According to r2SCAN+rVV10, YAgSe2 (space group No. 19) has a bulk modulus of 59 GPa.
According to DFT (r2SCAN), KBaZn2P2 (space group No. 194) (no spin) has a bulk modulus of 47 GPa.
At the DFT (r2SCAN) level, LiPd5Be3Ga (space group No. 123) shows a bulk modulus of 155 GPa.
According to DFT-PBE, Sc4Ni7Si6 (space group No. 229) has a bulk modulus of 136 GPa.